Relaxed structures from a DFT study of GaEt3 adsorbed on fluorinated bixbyite In2O3(111), with 3.4 bridging F per nm²

They can include metastable forms and reference structures, such as a clean host or a free molecule. Learned potentials proposed many of the starting structures, and made any amorphous part.

A slab (C6F12GaH15In48O66), relaxed in r2SCAN+rVV10 with the first 43 atoms held:
148
Lattice="14.3236 0 0 -7.1618 12.4046 0 0 0 30" pbc="T T F"
F 4.151 0.143 5.001
F 12.12 3.526 5
F 5.206 8.733 5
F -0.077 6.39 5.285
F 1.662 9.144 5.285
F -1.592 9.274 5.285
O 3.451 6.006 5.653
O -3.689 6.41 5.653
O 0.231 12.391 5.653
O 8.844 3.03 5.839
O 5.36 3.228 5.839
O 7.274 6.145 5.839
O 10.521 0.148 5.889
O 2.026 3.216 5.889
O 8.93 9.039 5.889
In -1.907 5.341 6.19
In 3.485 8.084 6.189
In -1.586 11.382 6.19
In 3.672 1.929 6.34
In 7.034 1.99 6.258
In 10.812 2.217 6.339
In 9.079 5.097 6.258
In 5.365 5.315 6.258
In 6.994 8.256 6.339
In -0.003 8.269 6.433
In 1.715 5.209 6.535
In -3.512 8.311 6.535
In 1.789 11.287 6.535
In 0.351 2.24 6.654
In -5.401 10.977 6.654
In 5.042 11.591 6.654
O 1.878 0.639 6.799
O 12.827 1.309 6.797
O 6.772 10.455 6.797
O -0.246 4.362 7.107
O 3.502 10.012 7.106
O -3.265 10.432 7.107
O 5.278 0.785 7.202
O 11.001 4.179 7.202
O 5.2 7.438 7.201
O -1.668 7.31 7.318
O 1.661 7.307 7.317
O -0.001 10.191 7.318
O 7.326 2.259 8.311
O 5.465 4.941 8.321
O 8.732 5.223 8.33
O 10.561 1.85 8.53
O 3.476 2.338 8.526
O 7.447 8.217 8.537
O 1.94 4.894 8.711
O -3.921 8.287 8.71
O 1.974 11.636 8.705
O 0.297 2.027 8.837
O -5.571 11.138 8.838
O 5.243 11.635 8.849
In 2.06 0.868 9.148
In 12.539 1.354 9.147
In 6.875 10.185 9.124
In 5.419 1.288 9.196
In 10.502 4.062 9.21
In 5.584 7.047 9.192
In 0.011 4.155 9.318
In -3.587 10.33 9.309
In 3.531 10.307 9.341
In 8.761 1.203 9.442
In 7.174 4.129 9.354
In 3.829 4.212 9.441
In 1.809 6.95 9.505
In 8.902 6.991 9.482
In -2.055 7.403 9.475
In 0.279 10.482 9.489
O -0.293 6.262 9.81
O -1.627 9.532 9.765
O -1.92 3.409 9.93
O 1.902 9.021 9.898
O 5.179 9.032 9.9
O -3.264 12.369 9.924
O 6.885 0.086 10.091
O 10.824 5.955 10.149
O 3.806 6.404 10.121
O 5.609 3.038 10.357
O 8.894 3.329 10.374
O 7.022 6.033 10.366
O 1.671 0.935 11.299
O 12.666 0.953 11.274
O 7.177 10.412 11.317
O 9.16 0.834 11.434
O 3.331 4.019 11.433
O 0.271 3.929 11.528
O 8.966 7.485 11.518
O -3.901 10.211 11.525
O 3.605 10.579 11.601
O 0.313 10.309 11.7
O 1.593 6.904 11.785
O -1.868 7.646 11.834
In -0.303 6.059 11.997
In 5.366 9.417 11.993
In -1.755 9.72 11.955
In -1.688 3.071 12.093
In -3.655 12.344 12.09
In -7.157 12.396 12.145
In 7.33 0.015 12.284
In 3.545 5.971 12.274
In -3.65 6.352 12.331
In 2.005 9.107 12.295
In 10.852 0.171 12.437
In 1.902 2.904 12.449
In 8.993 2.927 12.443
In 5.254 3.098 12.432
In 7.32 6.21 12.44
In 8.753 9.298 12.499
O -1.984 5.073 12.752
O 5.52 5.152 12.792
O -1.794 11.647 12.769
O 7.083 2.097 12.86
O 9.019 5.027 12.866
O 4.143 7.926 12.94
O 3.666 1.823 13.019
O 10.923 2.25 13.001
O 6.847 8.243 13.174
F 0.076 1.871 13.324
F 5.53 11.573 13.287
F -5.615 11.356 13.363
F 1.961 11.995 13.648
F 2.266 4.705 13.664
F -4.162 8.134 13.683
H -0.428 7.741 14.129
C 1.401 8.915 14.4
H 1.022 6.761 14.473
Ga 5.32 7.996 14.546
C 0.516 7.707 14.692
H 0.902 9.853 14.65
H 7.476 5.588 14.931
H 2.319 8.872 14.987
H 4.222 10.299 14.967
H 4.962 5.526 15.172
H 5.911 10.345 15.407
C 5.012 9.727 15.462
C 5.524 6.352 15.608
H 0.222 7.666 15.746
C 6.98 5.947 15.842
H 7.587 6.772 16.223
H 7.062 5.124 16.557
H 5.056 6.584 16.57
C 4.632 9.478 16.926
H 3.726 8.874 17.018
H 5.423 8.951 17.464
H 4.448 10.418 17.453

A slab (C6F12GaH15In48O66), relaxed in r2SCAN+rVV10 with the first 43 atoms held:
148
Lattice="14.3236 0 0 -7.1618 12.4046 0 0 0 30" pbc="T T F"
F 4.151 0.143 5.001
F 12.12 3.526 5
F 5.206 8.733 5
F -0.077 6.39 5.285
F 1.662 9.144 5.285
F -1.592 9.274 5.285
O 3.451 6.006 5.653
O -3.689 6.41 5.653
O 0.231 12.391 5.653
O 8.844 3.03 5.839
O 5.36 3.228 5.839
O 7.274 6.145 5.839
O 10.521 0.148 5.889
O 2.026 3.216 5.889
O 8.93 9.039 5.889
In -1.907 5.341 6.19
In 3.485 8.084 6.189
In -1.586 11.382 6.19
In 3.672 1.929 6.34
In 7.034 1.99 6.258
In 10.812 2.217 6.339
In 9.079 5.097 6.258
In 5.365 5.315 6.258
In 6.994 8.256 6.339
In -0.003 8.269 6.433
In 1.715 5.209 6.535
In -3.512 8.311 6.535
In 1.789 11.287 6.535
In 0.351 2.24 6.654
In -5.401 10.977 6.654
In 5.042 11.591 6.654
O 1.878 0.639 6.799
O 12.827 1.309 6.797
O 6.772 10.455 6.797
O -0.246 4.362 7.107
O 3.502 10.012 7.106
O -3.265 10.432 7.107
O 5.278 0.785 7.202
O 11.001 4.179 7.202
O 5.2 7.438 7.201
O -1.668 7.31 7.318
O 1.661 7.307 7.317
O -0.001 10.191 7.318
O 7.326 2.231 8.338
O 5.454 4.94 8.326
O 8.721 5.177 8.34
O 3.471 2.353 8.529
O 7.462 8.2 8.526
O 10.544 1.832 8.56
O 1.928 4.89 8.709
O -3.909 8.281 8.709
O 1.964 11.651 8.72
O 0.295 2.03 8.828
O -5.56 11.134 8.828
O 5.271 11.648 8.821
In 2.055 0.869 9.138
In 12.546 1.35 9.139
In 6.887 10.173 9.142
In 5.396 1.312 9.192
In 10.488 4.027 9.212
In 5.577 7.047 9.203
In -0.002 4.151 9.309
In -3.579 10.33 9.311
In 3.581 10.315 9.289
In 7.161 4.109 9.374
In 8.761 1.184 9.534
In 3.813 4.235 9.46
In 1.778 6.95 9.491
In 8.904 6.964 9.463
In -2.066 7.393 9.476
In 0.272 10.486 9.478
O -0.299 6.255 9.792
O 1.887 9.047 9.823
O -1.606 9.539 9.797
O -1.924 3.394 9.925
O 5.206 9.019 9.903
O -3.271 12.379 9.925
O 6.855 0.072 10.096
O 10.833 5.913 10.124
O 3.762 6.43 10.116
O 5.574 3.053 10.376
O 8.891 3.256 10.412
O 7.003 6.007 10.38
O 1.645 0.983 11.276
O 12.667 0.963 11.278
O 7.179 10.473 11.286
O 3.701 10.679 11.413
O 0.249 3.946 11.512
O 3.311 4.107 11.465
O 9.021 7.453 11.469
O -3.905 10.2 11.499
O 9.052 0.743 11.632
O 1.483 7.018 11.819
O -1.889 7.617 11.8
O 0.346 10.293 11.82
In -0.34 6.052 11.985
In 2.114 9.207 12.05
In -1.784 9.673 11.994
In -1.702 3.069 12.089
In 5.377 9.388 12.069
In -7.156 12.402 12.146
In -3.729 12.358 12.084
In 7.134 0.077 12.241
In 3.474 6.095 12.312
In 10.645 6.329 12.318
In 10.913 0.152 12.404
In 1.879 2.947 12.445
In 8.743 9.282 12.43
In 8.941 2.936 12.507
In 5.181 3.213 12.451
In 7.274 6.274 12.461
O 3.791 8.165 12.724
O -1.873 11.631 12.74
O 6.988 2.156 12.843
O -2.014 5.059 12.757
O 8.953 5.033 12.884
O 5.436 5.273 12.876
O 3.635 1.858 12.999
O 10.896 2.231 12.975
O 6.926 8.301 13.002
F 0.045 1.893 13.313
F -5.541 11.432 13.31
F 5.545 11.524 13.315
F 2.144 4.784 13.632
F -4.124 8.141 13.63
F 2.548 11.229 13.682
H 1.16 8.511 14.055
H -1.092 9.935 14.353
H -1.236 8.155 14.522
H -0.176 12.355 14.681
H 9.232 1.292 14.844
C -0.752 9.056 14.92
C 0.775 8.975 14.982
H 4.642 9.77 15.029
Ga 1.683 10.71 15.471
C 0.517 12.32 15.542
C 8.478 1.215 15.639
H 7.847 2.107 15.585
H 1.073 8.235 15.734
H -1.176 9.208 15.916
H 3.837 8.535 15.978
C 4.298 9.525 16.037
H -0.173 12.245 16.39
H 9.039 1.259 16.575
C 3.321 10.581 16.558
H 3.808 11.561 16.594
H 5.19 9.433 16.664
H 3.037 10.353 17.591

A slab (C6F12GaH15In48O66), relaxed in r2SCAN+rVV10 with the first 43 atoms held:
148
Lattice="14.3236 0 0 -7.1618 12.4046 0 0 0 30" pbc="T T F"
F 4.151 0.143 5.001
F 12.12 3.526 5
F 5.206 8.733 5
F -0.077 6.39 5.285
F 1.662 9.144 5.285
F -1.592 9.274 5.285
O 3.451 6.006 5.653
O -3.689 6.41 5.653
O 0.231 12.391 5.653
O 8.844 3.03 5.839
O 5.36 3.228 5.839
O 7.274 6.145 5.839
O 10.521 0.148 5.889
O 2.026 3.216 5.889
O 8.93 9.039 5.889
In -1.907 5.341 6.19
In 3.485 8.084 6.189
In -1.586 11.382 6.19
In 3.672 1.929 6.34
In 7.034 1.99 6.258
In 10.812 2.217 6.339
In 9.079 5.097 6.258
In 5.365 5.315 6.258
In 6.994 8.256 6.339
In -0.003 8.269 6.433
In 1.715 5.209 6.535
In -3.512 8.311 6.535
In 1.789 11.287 6.535
In 0.351 2.24 6.654
In -5.401 10.977 6.654
In 5.042 11.591 6.654
O 1.878 0.639 6.799
O 12.827 1.309 6.797
O 6.772 10.455 6.797
O -0.246 4.362 7.107
O 3.502 10.012 7.106
O -3.265 10.432 7.107
O 5.278 0.785 7.202
O 11.001 4.179 7.202
O 5.2 7.438 7.201
O -1.668 7.31 7.318
O 1.661 7.307 7.317
O -0.001 10.191 7.318
O 7.315 2.24 8.328
O 5.455 4.939 8.322
O 8.718 5.204 8.327
O 10.556 1.847 8.539
O 3.481 2.341 8.529
O 7.447 8.218 8.53
O 1.926 4.873 8.712
O -3.909 8.281 8.708
O 1.97 11.648 8.704
O 0.292 2.037 8.841
O -5.561 11.137 8.832
O 5.262 11.651 8.83
In 2.061 0.871 9.148
In 12.542 1.355 9.146
In 6.879 10.183 9.144
In 5.423 1.284 9.208
In 10.491 4.044 9.208
In 5.569 7.065 9.203
In -0.007 4.159 9.334
In -3.577 10.329 9.309
In 3.574 10.338 9.306
In 7.158 4.129 9.365
In 8.757 1.2 9.467
In 3.825 4.216 9.453
In 1.782 6.919 9.478
In 8.894 6.979 9.457
In -2.064 7.383 9.48
In 0.271 10.485 9.471
O -0.306 6.244 9.837
O 1.897 9.033 9.775
O -1.604 9.53 9.791
O -1.928 3.399 9.95
O 5.182 9.041 9.928
O -3.259 12.374 9.924
O 6.878 0.041 10.13
O 10.822 5.917 10.138
O 3.78 6.412 10.107
O 5.599 3.038 10.378
O 8.882 3.32 10.378
O 6.996 6.029 10.373
O 12.645 0.948 11.286
O 1.665 0.974 11.285
O 7.162 10.476 11.287
O 9.119 0.844 11.471
O 3.324 4.068 11.45
O 8.999 7.496 11.457
O -3.893 10.223 11.501
O 3.624 10.663 11.509
O 0.226 3.967 11.582
O 1.548 6.965 11.746
O -1.928 7.603 11.781
O 0.372 10.19 11.829
In 2.12 9.082 11.962
In -1.778 9.671 11.978
In -1.697 3.029 12.094
In -0.323 6.089 12.08
In 5.359 9.402 12.098
In -3.66 12.351 12.09
In 7.162 12.396 12.141
In 3.518 6.051 12.299
In 10.601 6.37 12.305
In 0.166 12.401 12.323
In 10.836 0.176 12.442
In 1.897 2.929 12.443
In 8.73 9.318 12.431
In 8.95 2.954 12.456
In 5.235 3.159 12.455
In 7.261 6.291 12.453
O -1.78 11.612 12.748
O -2.08 5.03 12.824
O 3.8 8.133 12.755
O 7.048 2.107 12.876
O 8.943 5.057 12.861
O 5.462 5.23 12.867
O 3.662 1.84 13.01
O 10.89 2.257 13.002
O 6.916 8.312 13.011
F 0.057 1.836 13.296
F -5.562 11.416 13.317
F 5.496 11.507 13.315
F 2.231 4.775 13.636
H 0.142 7.715 13.608
F -4.123 8.224 13.607
F 1.956 11.906 13.641
C -0.379 7.23 14.448
H -1.196 7.936 14.654
H 0.274 3.667 14.751
Ga -1.552 5.479 14.756
H 10.249 6.114 14.939
H 12.331 2.409 15.102
H 1.43 6.471 15.389
C -0.494 3.973 15.465
C -3.25 5.974 15.648
C 0.631 7.183 15.603
H 1.081 8.162 15.791
C -1.347 2.78 15.904
H -2.973 8.106 16.006
H -0.733 1.941 16.242
H 10.791 5.084 16.221
H 0.07 4.361 16.32
H 0.158 6.865 16.535
C -3.168 7.192 16.57
H 12.316 3.055 16.729
H -4.104 7.351 17.114
H -2.376 7.085 17.316

A slab (C6F12GaH15In48O66), relaxed in r2SCAN+rVV10 with the first 43 atoms held:
148
Lattice="14.3236 0 0 -7.1618 12.4046 0 0 0 30" pbc="T T F"
F 4.151 0.143 5.001
F 12.12 3.526 5
F 5.206 8.733 5
F -0.077 6.39 5.285
F 1.662 9.144 5.285
F -1.592 9.274 5.285
O 3.451 6.006 5.653
O -3.689 6.41 5.653
O 0.231 12.391 5.653
O 8.844 3.03 5.839
O 5.36 3.228 5.839
O 7.274 6.145 5.839
O 10.521 0.148 5.889
O 2.026 3.216 5.889
O 8.93 9.039 5.889
In -1.907 5.341 6.19
In 3.485 8.084 6.189
In -1.586 11.382 6.19
In 3.672 1.929 6.34
In 7.034 1.99 6.258
In 10.812 2.217 6.339
In 9.079 5.097 6.258
In 5.365 5.315 6.258
In 6.994 8.256 6.339
In -0.003 8.269 6.433
In 1.715 5.209 6.535
In -3.512 8.311 6.535
In 1.789 11.287 6.535
In 0.351 2.24 6.654
In -5.401 10.977 6.654
In 5.042 11.591 6.654
O 1.878 0.639 6.799
O 12.827 1.309 6.797
O 6.772 10.455 6.797
O -0.246 4.362 7.107
O 3.502 10.012 7.106
O -3.265 10.432 7.107
O 5.278 0.785 7.202
O 11.001 4.179 7.202
O 5.2 7.438 7.201
O -1.668 7.31 7.318
O 1.661 7.307 7.317
O -0.001 10.191 7.318
O 7.308 2.258 8.324
O 5.469 4.967 8.341
O 8.718 5.235 8.335
O 10.544 1.833 8.525
O 3.488 2.352 8.531
O 7.459 8.219 8.566
O 1.946 4.875 8.703
O -3.916 8.287 8.732
O 1.962 11.64 8.703
O 0.289 2.024 8.824
O -5.563 11.137 8.833
O 5.252 11.652 8.827
In 2.062 0.875 9.143
In 12.535 1.354 9.136
In 6.872 10.194 9.139
In 5.416 1.296 9.209
In 10.477 4.015 9.185
In 5.586 7.071 9.213
In 0.001 4.139 9.303
In -3.578 10.336 9.333
In 3.56 10.335 9.303
In 7.173 4.148 9.371
In 8.742 1.195 9.455
In 3.835 4.226 9.463
In 1.79 6.919 9.468
In 8.909 6.998 9.545
In -2.057 7.404 9.475
In 0.257 10.486 9.475
O -0.294 6.242 9.768
O 1.882 9.024 9.787
O -1.61 9.539 9.818
O -1.934 3.394 9.928
O 5.171 9.048 9.913
O -3.27 12.383 9.927
O 6.878 0.052 10.109
O 10.819 5.896 10.08
O 3.78 6.433 10.127
O 5.609 3.055 10.381
O 8.882 3.306 10.373
O 7.056 6.07 10.41
O 1.651 1.014 11.267
O 12.629 0.951 11.271
O 7.134 10.513 11.282
O 9.114 0.829 11.459
O 0.266 3.935 11.491
O 3.345 4.092 11.465
O -3.905 10.219 11.53
O 3.602 10.657 11.508
O 9.161 7.483 11.654
O -1.926 7.55 11.742
O 1.491 6.962 11.794
O 0.362 10.205 11.829
In -0.342 6.026 11.961
In 2.083 9.079 11.975
In -1.764 9.669 12.036
In -0.017 0.041 12.134
In -1.686 3.017 12.09
In 5.314 9.402 12.074
In -3.681 12.364 12.101
In 10.682 6.119 12.207
In 7.312 0.006 12.311
In 3.508 6.056 12.321
In 10.828 0.168 12.449
In 1.901 2.941 12.427
In 8.948 2.894 12.45
In 8.653 9.388 12.415
In 5.236 3.161 12.463
In 7.292 6.268 12.508
O -1.787 11.672 12.703
O -1.973 4.992 12.777
O 8.957 4.98 12.834
O 3.758 8.131 12.764
O 7.04 2.102 12.882
O 5.471 5.232 12.885
O 6.863 8.292 12.909
O 3.651 1.86 13.012
O 10.893 2.238 13.002
F 0.006 1.921 13.305
F 5.482 11.524 13.309
F -5.585 11.57 13.28
F 2.158 4.775 13.626
F 1.943 11.914 13.642
H -2.534 8.601 13.745
H 0.071 8.09 14.055
F -4.792 9.089 14.265
C -1.928 8.871 14.624
H -1.7 9.94 14.661
H 10.603 6.185 14.782
H -1.03 6.9 14.776
C -0.727 7.953 14.802
H 8.176 7.064 15.067
H 8.404 5.391 15.62
C 10.215 6.627 15.718
H -4.556 11.466 15.662
C 8.7 6.429 15.794
H -0.251 8.117 15.771
Ga -3.583 8.536 15.78
H -2.874 11.53 16.173
H 10.712 6.046 16.501
C -3.893 11.329 16.518
H 8.314 6.724 16.773
C -4.026 9.92 17.102
H -4.14 12.101 17.251
H -5.047 9.747 17.455
H -3.376 9.803 17.976

A slab (C6F12GaH15In48O66), relaxed in r2SCAN+rVV10 with the first 43 atoms held:
148
Lattice="14.3236 0 0 -7.1618 12.4046 0 0 0 30" pbc="T T F"
F 4.151 0.143 5.001
F 12.12 3.526 5
F 5.206 8.733 5
F -0.077 6.39 5.285
F 1.662 9.144 5.285
F -1.592 9.274 5.285
O 3.451 6.006 5.653
O -3.689 6.41 5.653
O 0.231 12.391 5.653
O 8.844 3.03 5.839
O 5.36 3.228 5.839
O 7.274 6.145 5.839
O 10.521 0.148 5.889
O 2.026 3.216 5.889
O 8.93 9.039 5.889
In -1.907 5.341 6.19
In 3.485 8.084 6.189
In -1.586 11.382 6.19
In 3.672 1.929 6.34
In 7.034 1.99 6.258
In 10.812 2.217 6.339
In 9.079 5.097 6.258
In 5.365 5.315 6.258
In 6.994 8.256 6.339
In -0.003 8.269 6.433
In 1.715 5.209 6.535
In -3.512 8.311 6.535
In 1.789 11.287 6.535
In 0.351 2.24 6.654
In -5.401 10.977 6.654
In 5.042 11.591 6.654
O 1.878 0.639 6.799
O 12.827 1.309 6.797
O 6.772 10.455 6.797
O -0.246 4.362 7.107
O 3.502 10.012 7.106
O -3.265 10.432 7.107
O 5.278 0.785 7.202
O 11.001 4.179 7.202
O 5.2 7.438 7.201
O -1.668 7.31 7.318
O 1.661 7.307 7.317
O -0.001 10.191 7.318
O 5.455 4.944 8.338
O 7.328 2.225 8.355
O 8.742 5.188 8.362
O 3.479 2.345 8.547
O 7.439 8.209 8.539
O 10.548 1.851 8.579
O 1.936 4.883 8.72
O -3.904 8.268 8.725
O 1.971 11.65 8.745
O -5.555 11.135 8.844
O 5.256 11.648 8.848
O 0.286 2.038 8.85
In 2.059 0.866 9.14
In 12.547 1.351 9.106
In 6.881 10.181 9.139
In 5.401 1.304 9.196
In 10.488 4.044 9.212
In 5.571 7.059 9.205
In 0 4.161 9.288
In -3.578 10.328 9.32
In 3.575 10.315 9.299
In 7.156 4.115 9.371
In -2.059 7.384 9.448
In 8.77 1.188 9.54
In 3.822 4.223 9.472
In 1.808 6.939 9.452
In 8.882 6.984 9.457
In 0.264 10.48 9.452
O -0.286 6.269 9.809
O 1.868 9.04 9.822
O 5.181 9.034 9.945
O -1.59 9.506 9.851
O -1.927 3.408 9.964
O -3.259 12.373 9.957
O 6.873 0.053 10.125
O 3.77 6.433 10.139
O 10.884 5.902 10.207
O 5.589 3.041 10.403
O 8.894 3.27 10.424
O 6.999 6.01 10.398
O 1.643 1.007 11.297
O 12.642 0.96 11.294
O 7.175 10.464 11.29
O 3.314 4.112 11.488
O 8.991 7.505 11.454
O -3.887 10.191 11.535
O 3.621 10.644 11.533
O 0.222 4.001 11.553
O 9.091 0.8 11.685
O 1.532 6.998 11.848
O -1.865 7.567 11.932
In -1.63 3.01 12.046
In -0.292 6.085 11.965
In 2.104 9.092 11.995
In -1.771 9.671 12.02
O 0.381 10.271 11.972
In 5.377 9.373 12.107
In -7.135 12.383 12.138
In -3.706 12.358 12.111
In 7.13 0.077 12.247
In 3.519 6.082 12.335
In 10.591 6.419 12.309
In 10.951 0.144 12.362
In 8.726 9.316 12.45
In 1.892 2.949 12.46
In 8.893 2.979 12.494
In 5.185 3.197 12.474
In 7.26 6.295 12.475
O 3.799 8.148 12.792
O -1.855 11.617 12.806
O 6.99 2.135 12.903
O 8.99 5.073 12.909
O 5.455 5.253 12.918
O 3.636 1.855 13.034
O -1.983 5.031 13.026
O 10.943 2.36 13.112
O 6.934 8.31 13.053
F 0.001 1.925 13.309
F -5.543 11.444 13.342
F 5.584 11.503 13.315
F 2.081 4.76 13.666
F -4.155 8.118 13.681
F 10.235 0.089 14.357
C -1.849 4.934 14.473
H -1.108 4.161 14.705
H -0.445 6.558 14.732
H 11.509 4.609 14.872
H -2.157 7.045 14.856
Ga 10.731 1.877 15.02
H 8.198 2.472 15.026
C -1.439 6.253 15.083
H 13.268 1.79 15.323
H 9.231 4.758 15.405
C 9.038 2.606 15.719
C 12.416 1.605 15.98
H 12.445 0.534 16.207
C 9.092 4.051 16.227
H -1.373 6.152 16.168
H 8.806 1.925 16.548
H 8.165 4.331 16.734
H 9.906 4.199 16.941
H -1.778 3.5 17.07
C 12.533 2.425 17.268
H -0.872 2.19 17.812
H 11.698 2.238 17.947
